Compound  System  Theory  Remark  Result
unmodified NiAl (110) surface  ordered monolayer of the phosphonic acid C11H25O3P (R-PO(OH)2 → RPO3H* + ½ H2, R = undecyl), molecules packed at 3.46 per nm², 2 to a cell  rev-vdW-DF2  -  no. of gauche bonds in tails 0 per cell; average number of molecule–surface bonds 2 per molecule; average O–Al bond length (molecule–surface) 1.90 angstrom
a-Si3N4 with 4.3 NH2/nm² and 4.3 NH/nm²  etch step (*N)3Si(OH) + H2O(g) + H2O(g) → (*N)2Si(OH)2 + *NH + H2O(g) (H2O breaking the Si-N back bond, with a second H2O as the proton's relay), cleavage of the 1.78 Å bond of the Si initially coordinated by O at 1.65 Å and N at 1.73, 1.78 and 1.79 Å, cell area 1.16 nm²  r2SCAN+rVV10  one patch of a glass that a learned potential made; one site of one small amorphous model; the surface is metastable, as it has a lower form  slab valence band maximum (VBM) including surface states, relative to vacuum, before reaction -4.58 eV; LUMO level of the slab before the etch step (E_vac = 0) -0.79 eV; μ_⊥(TS) − μ_⊥(initial surface) per cell, positive toward the vacuum -0.11 e Å; Hirshfeld charge on the reacting N atom at the transition state -0.30 e